DFT results

Task: estimate the r2SCAN+rVV10 result for Pb₂TeO₅ (C2/c).
Answer: calculated VBM–CBM gap 2.68 eV

Task: estimate the DFT-HSE06 result for Sr2BN2Br (R-3m).
Answer: calculated VBM–CBM gap 3.54 eV